Computed values

* InGaZnO4 (amorphous, quench rate = 270 K/ps), O atom (bonded to 1 In and 3 Zn; 3.10 Å from the defect) at interstitial H (charge +1; as a hydroxyl; nearest metals Ga at 2.3 Å, Ga at 2.7 Å, Zn at 2.7 Å, In at 2.8 Å and Zn at 3.0 Å): LAK on r2SCAN geometries (remark: such values missed their lab check; a learned potential made the glass) ¹⁷O QCC (C_Q) 3.27 MHz